DFT results

CsP2O4N [Pmn21] by r²SCAN → calculated density 3.23 g cm⁻³, energy above the convex hull of competing phases 4 meV atom⁻¹, cohesion energy 4.96 eV per atom
EuMgPb [Pnma] by r²SCAN → calculated density 7.29 g cm⁻³, energy above the convex hull of competing phases -121 meV atom⁻¹, cohesion energy 2.83 eV per atom, electronic density of states at the Fermi level N(E_F) 0.29 per eV per atom
ThBi3O4F5 [P4/n] by r²SCAN → calculated density 9.08 g cm⁻³, energy above the convex hull of competing phases 47 meV atom⁻¹, cohesion energy 4.84 eV per atom
AuKCl3 [C2/m] by r2SCAN+rVV10 → calculated density 4.18 g cm⁻³, energy above the convex hull of competing phases 10 meV atom⁻¹, cohesion energy 2.96 eV per atom